First-principles data

Formula & Symmetry & Case & Theory & Electronic DOS in a window of about ±0.4 eV centered on the Fermi energy [states/eV per atom] \\
\hline
Zr₃Ta₅Si₈ & Pm & - & DFT-r2SCAN & 0.442 \\
ZrPt₄Se₈Te₂ & P3m1 & - & HSE06+D3(BJ) & 0.205 \\
Ru₄Rh₂NiAl₇ & C2/m & - & SOGGA & 0.344 \\
indium antimonide & Cmcm & +1% biaxial strain in the (010) plane, other dimensions held & DFT (LDA) & 0.424 \\